hexagonal Cu3Hf2NaO6 (P63/mcm) by r2SCAN+U => net magnetic moment 0.00 μB per atom
tetragonal Fe2Ga3N5 (I-4m2) by DFT (PBEsol) => shear modulus 84 GPa, Young's modulus 224 GPa
orthorhombic Ca3P2Pd (Pnma) by r2SCAN meta-GGA => net magnetic moment 0.00 μB per atom
AgTe4 (C2) by r2SCAN+rVV10 => volume 31.1 Å³ per atom
LiBaYCd3Sb4 (P21/m), (101) surface by r2SCAN meta-GGA => ionization potential 3.87 eV
ferberite (FeO4W) (P2/c) by r2SCAN with the gap of HSE06, with independent particles => film's extinction coefficient k at 193 nm 1.05, film's refractive index n at 193 nm 2.56
tetragonal AlCuOTe (P4/nmm) by r2SCAN meta-GGA => formation energy -1.08 eV per atom
cubic CaS2Tm (Fd-3m) by r2SCAN meta-GGA => contrast of the reflectance between polarisations at 555 nm 0 points
rhombohedral AlInSb2 (R3m), temperature: 600, bands: hse06, carriers: holes, doping: 19 by strained cells' stresses (r2SCAN+rVV10) => longitudinal modulus, as AMSET was given it 87 GPa
monoclinic AlO3Sc (C2/m), temperature: 300, grain: 20 by HSE06 hybrid DFT => lattice thermal conductivity along c at 300 K by the Boltzmann equation in HSE06 23.56 W/(m K)
monoclinic Na2Se3Ti (C2/m), (110) surface plane by r2SCAN+rVV10 => surface energy 0.49 J/m²
rhombohedral Mg2O6SbTl (R3), wavelength: 266, thickness: 1000, diameter: 30, bias: 2, gap: HSE06, bands: semilocal, shift: 0.76 by HSE06, with r2SCAN's spin-orbit correction and a shift set by hand (remark: with an input set by hand) => calculated band gap in the photodiode 3.91 eV
orthorhombic As2CdGa4Se4 (C222) by r2SCAN+rVV10 => formation energy -0.61 eV per atom
orthorhombic Cl4Cu2In5O4 (Pmmn) by r2SCAN meta-GGA => formation energy -1.28 eV per atom
tetragonal InLaLiN4Nb (I-4) by r2SCAN meta-GGA => bulk modulus 84 GPa
rhombohedral Ge2Li2Te3 (R-3m), carriers: holes, per-atom: 0.1 by r2SCAN meta-GGA => superconducting temperature with 0.1 holes per atom in r2SCAN 6.5 K, superconducting temperature by anisotropic theory with 0.1 holes per atom in r2SCAN 6.7 K, electron-phonon coupling λ with 0.1 holes per atom in r2SCAN 1.09, logarithmic mean energy of the phonons that couple with 0.1 holes per atom in r2SCAN 7.0 meV